Simulation summary

Formula & Space group & Functional & Formation energy from the elements [eV per atom] \\
\hline
La4PTe2Se & P2/m & r2SCAN+rVV10 & -2.00 \\
NbZn2 & No. 227 & DFT-r2SCAN & -0.23 \\
V3CrRh & C2/m & DFT-r2SCAN & -0.16 \\
MgHf2N3 & No. 62 & DFT-r2SCAN & -1.77 \\
MgMn2I6 & C2/m & r2SCAN+U+rVV10 & -0.97 \\
CH4N8O4 & Pc & r2SCAN+rVV10 & -0.07 \\
C9H10O4 & No. 4 & r2SCAN+rVV10 & -0.39 \\
KMnAuS2 & Cmme & r2SCAN+rVV10 & -0.97 \\